Computed values

[r²SCAN] Sc3CoAg2 (010) surface [Cmmm, #65], film 20.5 angstroms in thickness: DOS near EF (about ±0.2 eV) = 0.746 states/eV per atom
[GGA-PBEsol] LaGa6Al [P4/mmm, #123], substitutional thallium on the aluminum site (Tl_{Al}), 1 out of 4: DOS near EF (about ±0.4 eV) = 0.355 states/eV per atom
[r²SCAN] RbAuBr4 (001) surface [P21/c, #14], film 4.4 angstroms in thickness: EA = 5.11 eV
[r²SCAN] Ba4GeTeI2 [P2/m, #10]: V/N = 44.9 Å³/atom
[HSE] CaMn2NP, (100) slab, ~7 Å thick, indexed on the ordered crystal's axes, outermost Mn replaced by Fe: largest on-site spin moment = 2.819 μB
[GGA-PBEsol] 9R-BaRuO3, substitutional cadmium on the ruthenium site (Cd_{Ru}) (site 2 of 2), 1 out of 6: DOS near EF (about ±0.4 eV) = 0.603 states/eV per atom
[SCAN+rVV10] Sn3Ge5 [Pmm2, #25]: DOS near EF (about ±0.4 eV) = 0.082 states/eV per atom
[HSE] ThNF [R-3m, #166], substitutional tantalum on the thorium site (Ta_{Th}), 1 out of 8: cell parameter a = 3.957 angstrom, c lattice constant = 20.44 angstrom, average bond length at the dopant site (8 nearest neighbors) = 2.594 angstrom, volume change per atom = -1.330 %